Calculated properties

- PtSi2Ti(010) surface [Pmn21, No. 31], 11.1 Å slab: BEEF-vdW work function Φ 4.20 eV
- Hg2MgSe3(100) surface [Imm2, No. 44], 10.8 Å slab: r2SCAN+D3(BJ) valence band maximum below the vacuum level 5.83 eV
- CdFrI3(001) surface [C2/m, No. 12], 12.2 Å slab: r²SCAN valence band maximum below the vacuum level 6.13 eV
- CuGdO2 [P63/mmc, No. 194], substitutional scandium on the gadolinium site, 1 out of 8: PBEsol total spin magnetic moment of the cell 49 μB, largest atomic spin magnetic moment 6.838 μB
- MnSn4Te5(110) surface [I4, No. 79], 13.8 Å slab: PET-OMat-S (machine-learned potential) (remark: not the ground state) surface formation energy 0.18 J m-2
- BiF2O2Y [P-4m2, No. 115], neutral interstitial oxygen, supercell size: 24 atoms, reference: pure elements: LDA (remark: doubtful: it includes the strain energy of another functional's geometry) ΔEf 0.52 eV
- AuBiIn [C2/m, No. 12], substitutional tin on the bismuth site, 1 out of 8: HSE06 (remark: doubtful: it includes the strain energy of another functional's geometry) ΔE_sub 0.09 eV
- Al3La2Zn5 [P-4m2, No. 115], neutral lanthanum-site vacancy, supercell size: 40 atoms, reference: pure elements: PBEsol ΔEf 4.09 eV